Calculated properties

rev-vdW-DF2 predicts that AuCN in P6mm has a formation energy from the elements of 0.38 eV per atom.
r2SCAN predicts that MgIn2N2 in R-3m has an electric field gradient Vzz at the N site of 0.30 10²¹ V/m², a nitrogen quadrupole asymmetry parameter of 0.00 and a highest ¹⁴N NQR frequency of 0.110 MHz.
r2SCAN predicts that the (100) surface plane of Cu2MgSiSe2S2 in C2 has an ionization potential (IP) of 5.05 eV.
PBEsol predicts that Pr4GaGe3 in Pmm2 has a shear modulus of elasticity of 44 GPa and an E of 109 GPa.
Slack's formula on r²SCAN's elastic constants predicts that CaBeO2 in P3121 has a phonon thermal conductivity at T = 300 K (Slack model) of 19.1 W/(m·K).
r²SCANh gives ZnSc2O4 in C2/m a high-frequency dielectric constant of 4.03, a lowest optical phonon frequency at Γ of 85 cm-1 and a highest Γ-point phonon frequency including LO–TO splitting of 800 cm-1.
r2SCAN gives La5Os2O12 in C2/m a crystal density of 7.30 g/cc, an E_compound − E_competing phases of 44 meV/atom and a cohesive energy of 6.56 eV per atom.
r2SCAN predicts that SnW2O8 in P2/c has a compression modulus of 118 GPa.
r2SCAN predicts that Sc2S in P-3m1 has a crystal density of 3.26 g/cc, an E_compound − E_competing phases of 17 meV/atom, a cohesive energy of 5.07 eV per atom and a DOS at EF of 0.56 per eV per atom.
G₀W₀@r²SCAN gives ordered W0.5Mo0.5 in Cmmm a hot-electron lifetime at 2 eV (G0W0) of 12.6 fs, an inelastic mean free path of electrons at 2 eV from one-shot GW of 7.0 nm, an inelastic mean free path of electrons at 5 eV from one-shot GW of 1.7 nm, a quasihole lifetime at 2 eV from one-shot GW of 16.8 fs and a hole IMFP at 2 eV (G0W0) of 8.9 nm.
r²SCAN's bands fitted to HSE06's (with spin-orbit coupling) gives Mg2SeS in P-4m2 an electronic band gap used (HSE06 hybrid functional, spin-orbit effects included) of 3.70 eV.
r2SCAN predicts that the (001) surface plane of ZrCuSiAs-type LaMnAsO (remark: may be polar) has a specific surface energy of 1.48 J/m².
HSE06 with spin-orbit coupling where it matters, averaged at 300 K, over all directions predicts that AlN in F-43m (carriers: holes) has a HSE06 mean hole effective mass mh* of 1.39 m0.
OFR2 predicts that Fe13Ge3 in Pm-3m has a maximum magnetic moment on an individual atom of 2.52 Bohr magnetons, a magnetisation μ0M of 1.76 T, a magnitude of the spin polarisation P at the Fermi energy of 35 % and a lowest energy among non-FM spin configurations, referenced to FM of 56 meV per magnetic atom.
HSE06+D3 gives Mg2Ga2S5 in P-3m1 (temperature: 300) a component of the lattice thermal conductivity tensor along c at 300 K (DFT-HSE06, BTE) of 2.20 W/(m·K).
r2SCAN predicts that ordered Ta0.5Nb0.5ON in C2/m has a crystal density of 6.84 g/cc, an E_compound − E_competing phases of 41 meV/atom and a cohesive energy of 6.98 eV per atom.